crystal, space group, system, theory, mean atomic volume [Å³ per atom]
Mg2AgInSe4, I-42m, -, r2SCAN, 27.2
Ti₃SnO₈, "C222, orthorhombic", -, PBEsol, 12.0
Rh₂AgIn₃, "P4/mmm, tetragonal", -, LDA, 17.0
KLiZnS₂, "I4̄m2, tetragonal", -, HSE06, 20.9
AuInSn, "P4/nmm, tetragonal", -, r2SCAN+SOC, 23.0
Zn2BiSbO6, R-3, -, r2SCAN, 13.1
Na₂MgSiSe₄, "I4̄2m, tetragonal", -, r2SCAN, 23.4
Cd3HgS2Te2, P3m1, +1% uniaxial strain along [0001], MACE-MPA-0 (machine-learned potential), 31.7